DFT results

With the study of a defect (r2SCAN, along one configuration coordinate), we obtain for As on Se's site in SrCuMgGaSe4 (I-4) a room-temperature linewidth of the acceptor emission band of 0.32 eV and a defect Huang-Rhys factor S of 17.7. With r2SCAN+rVV10, we obtain for a (1 1 1) slab of monoclinic Nb<sub>2</sub>Sn<sub>2</sub>O<sub>7</sub> (#15) a specific surface energy of 0.8 J/m^2. Calculations on a (1 1 -1) slab of monoclinic ReI<sub>3</sub> (#12) with the study of adsorption in HSE06+D4 (starting from r2SCAN+rVV10's structures) yield a CO adsorption energy (HSE06+D4) of -0.57 eV. With r2SCAN0, we obtain for rhombohedral Pd<sub>7</sub>PbBrF<sub>15</sub> (#146) a density of 6.63 g/cm³ and a decomposition energy (negative if stable) of 57 meV per atom.